AlTeBr₃Cl₄ in R3 by r2SCAN+D4 => V/N 38 Å³/atom